Simulation summary

Sc₂MnRu₂Sn [C2/m, #12] was studied in r2SCAN, where its average nearest-neighbor distance around Mn (CN = 8) equals 2.818 angstrom.